Calculated properties

According to PBE, ferroelectric orthorhombic zirconia (remark: doubtful) has an electron effective mass of 1.27 m_0.